Simulation summary

formula & theory & interface energy [J/m²] \\
\hline
3C-SiC (100)/dizirconium silicide interface & DFT (r2SCAN) & 1.93 \\
gallium antimonide (100)/hafnium digermanide interface & DFT (r2SCAN) & 0.68 \\
Y3Si5 on AlN(0001) & DFT (r2SCAN) & 1.39 \\
6H-SiC (0001)/WRh3 interface & DFT (r2SCAN) & 0.24 \\
Pt2Si on AlGaSb2(001) & DFT (r2SCAN) & 0.14 \\
InGaP2 (001)/ScPd2Ga interface & DFT (r2SCAN) & 0.54 \\
aluminum arsenide (110)/palladium interface & DFT (r2SCAN) & -1.80 \\
Ti5Si3 on Si(110), with segregated Zr & DFT (r2SCAN) & 0.10 \\
Ru2P on InP(001) & DFT (r2SCAN) & 0.81 \\
Gd5Si3 on Ge(111) & DFT (r2SCAN) & -0.65 \\
aluminum arsenide (110)/molybdenum disilicide interface & DFT (r2SCAN) & 1.93 \\
aluminum phosphide (110)/barium interface & DFT (r2SCAN) & -1.23 \\
TaPd3 on Ge(110) & DFT (r2SCAN) & 0.59 \\
germanium (100)/lead interface & DFT (r2SCAN) & 0.71 \\
cadmium selenide (0001)/silver interface & DFT (r2SCAN) & 0.56 \\
aluminum nitride (10-10)/PdGa5 interface & DFT (r2SCAN) & 1.46 \\
silicon (110)/dimolybdenum boride interface & DFT (r2SCAN) & 1.24 \\
β-Ga2O3 (010)/CoGa interface & DFT (r2SCAN) & 1.35 \\
diamond (100)/ScIr2 interface & DFT (r2SCAN) & 3.66 \\
AlGaN2 (0001)/rhenium trioxide interface & DFT (r2SCAN) & -2.45 \\
zinc oxide (0001)/tantalum trialuminide interface & DFT (r2SCAN) & -2.69 \\
silicon (111)/trinickel silicide interface, with interfacial Pt & DFT (r2SCAN) & 0.19 \\
zinc oxide (10-10)/magnesium interface & DFT (r2SCAN) & -6.41 \\
gallium nitride (10-10)/Ti3Au interface & DFT (r2SCAN) & 0.07 \\
Nb3Ge on ZnSe(110) & DFT (r2SCAN) & 0.53 \\
VB on AlGaSb2(001) & DFT (r2SCAN) & 2.05 \\
AlGaAs2 (110)/Ti2Pd interface & DFT (r2SCAN) & 0.52 \\
W2B on H-terminated diamond(110) & DFT (r2SCAN) & 2.31 \\
silicon (110)/pentavanadium trisilicide interface, with interfacial Bi & DFT (r2SCAN) & 1.90 \\
silicon (100)/niobium dihydride interface & DFT (r2SCAN) & 1.01 \\
silicon (100)/molybdenum disilicide interface, with interfacial Be & DFT (r2SCAN) & 1.75 \\
silicon (100)/Ti2In5 interface & DFT (r2SCAN) & 0.94 \\